| Formula | Symmetry | System | Functional | Remark | Result |
|---|---|---|---|---|---|
| Cl on O's site in amorphous In-Ga oxide (In:Ga = 1:1) | - | at an O site originally bonded to Ga at 1.83 Å, In at 2.09 Å, In at 2.10 Å, Fermi level at the conduction band minimum, against ½Cl2 and ½O2 | HSE06 | a learned potential made the glass; not checked against measurements; one site in one model; includes a lasting rearrangement of the glass | defect formation energy, q = +1 1.46 eV |
| NbC | Fm-3m | Na on Nb's site | r²SCAN | - | QTAIM atomic charge q(Na) 0.80 e; Na site moment, m(Na) 0 μB; V_rel 1.3 Å^3; minimum Na-C distance 2.32 Å |
| amorphous Ga2O3 | - | Ga atom (neighbours O at 1.84, 1.84, 1.92, 1.94 and 2.10 Å; nearest metal Ga at 2.91 Å; 4.92 Å from the defect) at an O vacancy holding one H (charge 0; as H on metal; the missing O was bonded to 3 Ga; nearest metals Ga at 1.9 Å, Ga at 2.1 Å, Ga at 2.3 Å, Ga at 3.1 Å and Ga at 3.1 Å) | HSE06 on r2SCAN geometries | a learned potential made the glass; this form is never the stable one in HSE06 | s-projected atomic spin population (PAW sphere) 0.008 electrons; on-site p spin magnetisation within the PAW radius 0.007 electrons; d-orbital spin population in the atom's PAW sphere 0.002 electrons |
| SiC | F-43m | Cr on Si's site at the C core of the Lomer edge dislocation, Burgers vector 1/2⟨110⟩, line along ⟨110⟩, glide plane (001), core structure: 5/7 ring, one defect per 12.3 Å of line | HSE06 on r2SCAN geometries | not checked against measurements; the crystal between the cell's cores is strongly sheared | lowest-formation-energy charge state in the dislocation core, EF at midgap 0.00 e; most stable charge state in the bulk with the Fermi level at mid-gap 0.00 e; ε(0/-1) − E_VBM,bulk at the core 1.36 eV; charge transition level ε(+1/0) in the bulk, relative to the VBM 0.12 eV |
| interstitial N2 in amorphous Ga-Zn-O (Ga:Zn = 1:2) | - | adjacent to a void, where the charge 0 state is an N2 molecule with one N bound to Zn (2.33 Å) and one bound to no metal, Fermi energy at the conduction band edge, relative to gaseous N2 | HISS | a learned potential made the glass; not checked against measurements; without dispersion; one site in one model | defect formation energy, q = 0 0.41 eV |
| reaction HfCp2N* → HfCpN* + (Cp)* on Hf/N-terminated HfN(100) | - | - | r2SCAN+rVV10//rev-vdW-DF2 | this method puts whole depositions too far uphill; an adsorbate's ring lies on the surface, and has nearly left its metal | ΔE_rxn (species adsorbed separately) 0.09 eV |
| fluorinated anatase TiO2(101), with 5.2 terminal F and 5.2 bridging F per nm² | - | recoil ejection of TiF from the surface, kick along the outward normal to the group TiF as a whole with ligands that it shared with its neighbours, which has 5 Ti-O and 1 F-Ti bonds to the surface and whose Ti lies 2.80 Å below the highest atom, 1.16 nm² cell at 0 K | r2SCAN molecular dynamics | not checked against measurements | outward translational energy of desorbed TiF3 (estimated, 24.8 eV recoil) 2.19 eV; outward translational energy of desorbed TiF3 (estimated, 26.13 eV recoil) 4.14 eV |
| BiSbTe3 | P2/m, No. 10 | Re_{Sb}, ordered compound, μi set to the pure elements | r2SCAN+rVV10 with HSE06 band edges | an unsure finite-size correction; not checked against measurements | ΔHf (EF = E_VBM + Eg/2) 1.83 eV; thermodynamically stable charge state at EF = E_VBM + Eg/2 1 e |
| V2N | P-31m, No. 162 | Si_{V} | RPBE on r2SCAN geometries | not checked against measurements | Si impurity formation energy, referenced to bulk Si and bulk V 2.47 eV |
| reaction Si3H8* → SiH3SiH2* + SiH3* on Si-terminated IrSi(011) (axes b < a < c) precovered with 7.6 Si per nm² | - | supercell area of 1.57 nm² | RPBE//rev-vdW-DF2 | it binds differently on the clean surface; the clean surface's value is doubtful | transition-state energy relative to that on the clean surface, both referenced to the gas phase 0.37 eV |
| amorphous-phase Sc2O3 | - | one N2 molecule, at one cell's bottleneck, in a ring of 4 Sc and 4 O atoms, centred 1.25 Å from the nearest atom of the undisturbed glass, closest contact N to O 2.25 Å | r2SCAN+rVV10 | a learned potential made the glass; bonds of the glass change; for the intact gas, which may also react with the glass; one of the path's saddles is unconfirmed, so the barrier may be too low; a lower path may be missing | hopping distance for the barrier crossing 2.4 Å; max. net displacement of a matrix atom in the diffusion jump 0.9 Å; diffusion barrier of that individual hop from its less stable site, with coarser settings 0.16 eV; diffusion barrier of that individual hop from its more stable site, with coarser settings 0.47 eV |
| clean Ge(001)-(2×1) under −3.0% biaxial strain | - | neutral Sb atom on Ge's site, 1.20 nm² supercell | rev-vdW-DF2//r2SCAN+rVV10 | r2SCAN+rVV10 missed its lab check; includes a rearrangement of the surface; its electronic state is in doubt; the reference has a trapped carrier, so it depends on that one's depth | E(top layer) − E(layer 9) -1.83 eV |
| amorphous 1:1:4 indium-gallium-zinc oxide | - | O atom (bonded to 1 In and 2 Zn; 3.01 Å from the defect) at an O vacancy holding two H (charge 0; as two H on metals; the missing O was bonded to 1 In, 1 Ga and 2 Zn; nearest metals Ga at 1.8 Å, Zn at 2.1 Å, In at 2.4 Å, Zn at 2.6 Å and Ga at 3.3 Å) | LAK on r2SCAN geometries | such values missed their lab check; a learned potential made the glass | nuclear quadrupole coupling constant C_Q of ¹⁷O 5.04 MHz |
| bulk PdCl2 crystal | Pnnm | etch reaction PdCl2(s) + N2H4(g) → PdCl2(N2H4)(g) | rev-vdW-DF2//r2SCAN+rVV10 | only r2SCAN+rVV10 has a lab check's verdict | energy change of the overall reaction per etched atom 0.74 eV |
| gas-phase oxidative addition Ru(PhEt) + H2S → RuH(PhEt)(SH) | - | PhEt: ethylbenzene | ωB97X-D3(BJ) (ωB97X-V for some structures) | - | entropy of reaction at 298 K and 1 bar -167.7 J/(mol K); ΣZPE(products) − ΣZPE(reactants) 13.5 kJ/mol |
| near-interface dangling-bond defect on a Si atom bonded to three C atoms, in SiO2 on the polar (0001)/(000-1) surfaces of 4H-SiC | - | 0.8 Å into the 4H-SiC from interface 1, the Si face, (0001), of 4H-SiC against SiO2, total charge 0, reaction: Si-F → bare Si + F in a nearby bond | r²SCAN | one path at one site in one model; the bonds that change differ from those named; not checked against measurements | forward activation energy 1.89 eV; reverse energy barrier 0.32 eV; EFS − EIS 1.56 eV |
| interstitial O atom in the vicinity of the a-ZrO2/a-Al2O3 interface | - | depth 2.7 Å in a-Al2O3 from interface 1, q = +2: 1 Al and 1 O neighbours, q = -2: 2 Al and 1 Zr neighbours | HSE06 | one site in one model; not converged with the cell's size; its depth differs with its charge; this method missed its lab check; includes rebonding | configuration-coordinate difference ΔQ between the 0 and -1 charge states 16.7 amu^½ Å |
| hexagonal La2O3 | P-3m1, No. 164 | F_{O}-Ge_{La} pair, charge -1, spin 1/2, on the O site with 4 La at a mean 2.39 Å, about C1 symmetry, nucleus: La with 7 O at 2.34 to 3.10 Å, 3.72 Å from the atom with the most spin | PBEsol on HSE06 geometries | this charge is never the stable one; the isotropic part lacks core polarization | isotropic HFCC for lanthanum-139 14.1 MHz; b(¹³⁹La) (A∥ = a_iso + 2b) 3.46 MHz |
| an O vacancy near the interface of monoclinic HfO2(001) on amorphous SiO2 | - | 0.8 Å into the monoclinic HfO2 from interface 2 | TASK | one site in one model; the same calculation in HSE06 missed its lab check | thermodynamic transition level ε(+1/0) referenced to the valence band maximum of monoclinic HfO2 3.79 eV; thermodynamic transition level ε(0/-1) referenced to the valence band maximum of monoclinic HfO2 5.03 eV |
| PtAl2 | Fm-3m, No. 225 | vacancy-mediated migration of Co, substituting for Al, as a complex with a vacant Al site | r²SCAN | - | QB(Co, TS) from Bader charge analysis -0.04 e; Co magnetic moment at the saddle point 1.88 μB; defect relaxation volume in the saddle-point configuration -3.7 Å^3; nearest cobalt-platinum distance at the transition state 2.50 Å; nearest cobalt-aluminum distance at the transition state 2.51 Å |
| Co | P63/mmc | free-standing 1.7 nm thick (10-10) film, 16 atomic layers, both faces Co-terminated and cut 0.71 Å above the next layer | GGA-PBEsol | - | largest atomic moment, m_max 1.76 μB; algebraically smallest magnetic moment on any atom (largest moment defined as positive) 1.56 μB; sum of local magnetic moments per 16-atom cell 25.72 μB |
| amorphous 1:3:6 indium-gallium-zinc oxide | - | O vacancy holding one H (charge 0; as H on metal; the missing O was bonded to 3 In and 1 Zn; nearest metals Zn at 2.3 Å, In at 2.3 Å, In at 2.3 Å, In at 2.6 Å and In at 3.0 Å) | HSE06 | not checked against measurements; a learned potential made the glass; it may ionize in a larger cell | energy relative to the average of the states with one more and one fewer electron (positive means this form is never stable) 0.23 eV |
| Os | P63/mmc, No. 194 | vacancy-mediated migration of Ti, substituting for Os, as a complex with a vacant Os site | r²SCAN | this method missed its lab check on differences between solutes | Q with thermal equilibrium vacancies 6.38 eV; Q at fixed vacancy concentration 3.10 eV |
| the gas-phase oxidative addition Ir(Me-amd)(CO) + H2 → IrH2(Me-amd)(CO) | - | Me-amd: N,N'-dimethylacetamidinate | transition-state theory with Eckart tunneling on PBE0-D3(BJ)//ωB97X-D3(BJ) | the same calculation in ωB97M-V missed its lab check on rates; in ωB97M-V at 300 °C it's limited by collisions, so only an upper bound; a lower saddle may exist; overstated, as the saddle lies below the reactants; may be far slower at low pressure | log10(k∞/cm³ molecule⁻¹ s⁻¹) at 100 °C -8.8; log10(k∞/cm³ molecule⁻¹ s⁻¹) at 200 °C -8.8; log10(k∞/cm³ molecule⁻¹ s⁻¹) at 300 °C -8.7; log10(k∞/cm³ molecule⁻¹ s⁻¹) at 400 °C -8.7 |
| wurtzite GaN with Fe on 16.7% of the cation sites | - | stress-free, one quasi-random Ga40Fe8N48 cell | r2SCAN+rVV10 | an electronic state is unsure | mean in-plane Born effective charge of Ga (plane normal to c) 2.70 e; mean Z*∥(Ga), parallel to c 2.83 e; mean in-plane Born effective charge of Fe (plane normal to c) 2.36 e; mean Z*∥(Fe), parallel to c 2.62 e; mean in-plane Born effective charge of N (plane normal to c) -2.64 e; mean Z*∥(N), parallel to c -2.79 e |
| gaseous WF2I4 | - | - | ωB97X-D3(BJ) | - | dipole moment 1.29 D |
| W/o-Hf0.5Zr0.5O2/W stack in short circuit ((001)-oriented Pca2_1 film, (110)-oriented metal) | - | 8 cation planes thick, ordered alloy, bcc W strained to fit the film, single domain, polarization counted from cubic fluorite, with Ge in place of all the outermost cations at its top interface, polarized away from the top interface | PBEsol on r2SCAN+rVV10 geometries | the same calculation in HSE06 missed its lab check; an interface reacted | electron Schottky barrier height with polarization pointing away from the interface 2.39 eV; Φn (P pointing toward the interface) 1.75 eV; hole Schottky barrier height with polarization pointing away from the interface 1.69 eV; Φp (P pointing toward the interface) 2.32 eV |
| ZnCl2 adsorbed on Zn-precovered Ru(0001) with 15.7 Zn atoms per nm² | - | supercell area of 1.02 nm² | r2SCAN+rVV10//rev-vdW-DF2 | the same calculation in rev-vdW-DF2 missed its lab check on clean surfaces; an adsorbed state may be short-lived | change in adsorbate binding energy from the clean surface (positive = weakened, negative = strengthened) 1.01 eV |
| Si–N bond cleavage in Si(OH)3-NHSiH3 (silicon nitride cluster model) via acid hydrolysis with aqueous H3O⁺ | - | no added explicit water, 1 mol L⁻¹ etchant, associative reaction path | DLPNO-CCSD(T)/CBS//B3LYP-D4 plus ωB97M-V/SMD solvation | this method missed its lab check; the change with temperature is unreliable; with so few waters the barrier may be far off; ωB97M-V's Si-N barriers are far below those from measured etch rates | log10 of the Eyring rate constant per bond (s⁻¹) at 80 °C and 1 M etchant 4.4; log10 of the Eyring rate constant per bond (s⁻¹) at 160 °C and 1 M etchant 5.9 |
| HfO2 | Pca21, No. 29 | C_{O}-Zr_{Hf} pair, charge -1, spin 1/2, on the O site with 4 Hf at a mean 2.18 Å, about C1 symmetry, nucleus: Zr with 6 O at 2.05 to 2.29 Å and 1 C at 2.19 Å, part of the defect, 2.19 Å from the atom with the most spin | r2SCAN on HSE06 geometries | this charge is never the stable one; the electron may be partly the host's own; the isotropic part lacks core polarization; in a test radical the isotropic part was over 25% off the all-electron value | axial hyperfine parameter b of ⁹¹Zr (defined by A∥ = a + 2b) -8.67 MHz |
| the aqueous equilibrium [ReO3(OH)(H2O)] + C2H4O2 ⇌ [ReO3(C2H4O2)(OH)] + H2O | - | ligand, in any protonation state: acetate | ωB97M-V/SMD//B3LYP-D4 with 12 explicit outer waters plus a DLPNO-CCSD(T) correction found without them | not checked against measurements, and ωB97M-V/SMD's mean absolute error on binding constants is 2.5 log units; a species may have a lower form | log_10 K (25 °C) -2.2 |
| zinc-blende GaAs | F-43m, No. 216 | B_{Ga}-Vac_{Ga} pair, charge -1, spin 1, about Cs symmetry, nucleus: As with 3 Ga at 2.44 to 2.46 Å, 3.78 Å from the atom with the most spin, mean of 2 alike | PBEsol on HSE06 geometries | the isotropic part lacks core polarization; in a test radical the isotropic part was over 25% off the all-electron value | isotropic hyperfine coupling to arsenic-75 161 MHz; axial hyperfine interaction parameter b for ⁷⁵As (where A∥ = a + 2b) 39.9 MHz |